Simulation summary

Calculations on a K-on-Ga substitution in wurtzite GaN (charge +1, spin 3/2, about Cs symmetry, nucleus: Ga with 4 N at 1.93 to 1.95 Å, 1.95 Å from the atom with the most spin, mean of 2 alike) with PBEsol on HSE06 geometries (remark: a state with opposed spins is lower; the ground state is unsure) yield a CQ(⁶⁹Ga) of 13.3 MHz and an integrated spin magnetization in the atom's Voronoi volume of -0.003 electrons.
Calculations on a Zn-on-Ga substitution complexed with a Zn-on-Ga substitution in monoclinic Ga2O3 (charge -1, spin 1/2, on the Ga site with 4 O at a mean 1.84 Å and the Ga site with 4 O at a mean 1.84 Å, about Cs symmetry, nucleus: Ga with 6 O at 1.89 to 2.11 Å, 3.54 Å from the atom with the most spin) with DFT-HSE06 yield a CQ(⁶⁹Ga) of -18.6 MHz, an asymmetry parameter η of 0.39 and an integrated spin magnetization in the atom's Voronoi volume of -0.001 electrons.